First-principles data

Zr5AgSb3 (space group P63/mcm) was studied in r2SCAN, where its rms vibrational amplitude of zirconium along a single axis at T = 0 K equals 0.037 Å, its rms vibrational amplitude of silver along a single axis at T = 0 K equals 0.039 Å and its rms vibrational amplitude of antimony along a single axis at T = 0 K equals 0.035 Å.
Ga7BN8 (space group Cm, #8) was studied in r2SCAN, where its rms vibrational amplitude of gallium along a single axis at T = 0 K equals 0.034 Å, its rms vibrational amplitude of boron along a single axis at T = 0 K equals 0.054 Å and its rms vibrational amplitude of nitrogen along a single axis at T = 0 K equals 0.048 Å.
CuS2O7 (space group P-1, #2) was studied in r2SCAN, where its rms vibrational amplitude of copper along a single axis at T = 0 K equals 0.045 Å, its rms vibrational amplitude of sulfur along a single axis at T = 0 K equals 0.045 Å and its rms vibrational amplitude of oxygen along a single axis at T = 0 K equals 0.065 Å.
FeZnCu4Ge2S8 (space group Amm2, #38) was studied in r2SCAN, where its rms vibrational amplitude of copper along a single axis at T = 0 K equals 0.052 Å, its rms vibrational amplitude of zinc along a single axis at T = 0 K equals 0.048 Å, its rms vibrational amplitude of iron along a single axis at T = 0 K equals 0.047 Å, its rms vibrational amplitude of germanium along a single axis at T = 0 K equals 0.040 Å and its rms vibrational amplitude of sulfur along a single axis at T = 0 K equals 0.049 Å.
CoPr2BaS5 (space group I4/mcm, #140) was studied in r2SCAN, where its rms vibrational amplitude of barium along a single axis at T = 0 K equals 0.043 Å, its rms vibrational amplitude of praseodymium along a single axis at T = 0 K equals 0.036 Å, its rms vibrational amplitude of cobalt along a single axis at T = 0 K equals 0.044 Å and its rms vibrational amplitude of sulfur along a single axis at T = 0 K equals 0.055 Å.
Within r2SCAN, TiCaTeO6 (space group P-31c, #163) is found to have an rms vibrational amplitude of calcium along a single axis at T = 0 K of 0.049 Å, an rms vibrational amplitude of titanium along a single axis at T = 0 K of 0.042 Å, an rms vibrational amplitude of tellurium along a single axis at T = 0 K of 0.030 Å and an rms vibrational amplitude of oxygen along a single axis at T = 0 K of 0.055 Å.
Within r2SCAN+rVV10, CuLa3GeSe7 (space group P6_3, #173) is found to have an rms vibrational amplitude of lanthanum along a single axis at T = 0 K of 0.037 Å, an rms vibrational amplitude of copper along a single axis at T = 0 K of 0.052 Å, an rms vibrational amplitude of germanium along a single axis at T = 0 K of 0.041 Å and an rms vibrational amplitude of selenium along a single axis at T = 0 K of 0.043 Å.
Within r2SCAN, ScInO3 (space group P63/mmc) is found to have an rms vibrational amplitude of scandium along a single axis at T = 0 K of 0.040 Å, an rms vibrational amplitude of indium along a single axis at T = 0 K of 0.034 Å and an rms vibrational amplitude of oxygen along a single axis at T = 0 K of 0.055 Å.
Within r2SCAN, Mn5Ge3 (space group P63/mcm) is found to have an rms vibrational amplitude of manganese along a single axis at T = 0 K of 0.044 Å and an rms vibrational amplitude of germanium along a single axis at T = 0 K of 0.039 Å.
dehydrated K-natrolite (Al2K2Si3O10) was studied in r2SCAN, where its rms vibrational amplitude of potassium along a single axis at T = 0 K equals 0.076 Å, its rms vibrational amplitude of aluminum along a single axis at T = 0 K equals 0.047 Å, its rms vibrational amplitude of silicon along a single axis at T = 0 K equals 0.044 Å and its rms vibrational amplitude of oxygen along a single axis at T = 0 K equals 0.063 Å.
Within r2SCAN, BaMg(CO3)2 (space group R-3c) is found to have an rms vibrational amplitude of barium along a single axis at T = 0 K of 0.040 Å, an rms vibrational amplitude of magnesium along a single axis at T = 0 K of 0.052 Å, an rms vibrational amplitude of carbon along a single axis at T = 0 K of 0.053 Å and an rms vibrational amplitude of oxygen along a single axis at T = 0 K of 0.069 Å.
In2CuPS2 (space group I-4m2, #119) was studied in r2SCAN, where its rms vibrational amplitude of copper along a single axis at T = 0 K equals 0.056 Å, its rms vibrational amplitude of indium along a single axis at T = 0 K equals 0.041 Å, its rms vibrational amplitude of phosphorus along a single axis at T = 0 K equals 0.049 Å and its rms vibrational amplitude of sulfur along a single axis at T = 0 K equals 0.051 Å.